Calculated properties

compound & symmetry & system & method & ionization potential [eV] \\
\hline
KMgPO$_4$ & Pna2$_1$, orthorhombic & (1 0 0) surface & r2SCAN & 5.36 \\
MgS2O6Cl2 & P-3 & (0001) surface & r²SCAN+rVV10 & 8.07 \\
La$_2$Be$_2$O$_5$ & C2/c, monoclinic & (1 1 $\bar{1}$) surface & r2SCAN & 4.96 \\
LaSiAs$_2$P & P2$_1$, monoclinic & (1 0 1) surface & r2SCAN & 4.53 \\